First-principles data

- Si(100) 2×1 with both atoms of every dimer bearing one Br, and F in place of 6.8 Br per nm², removal of one surface atom as SiF(g), surface area of 1.18 nm² per cell: rev-vdW-DF2//r²SCAN+rVV10 (remark: not checked against measurements; an upper bound) removal energy at the easiest site found, with any ligands taken from the surface 5.54 eV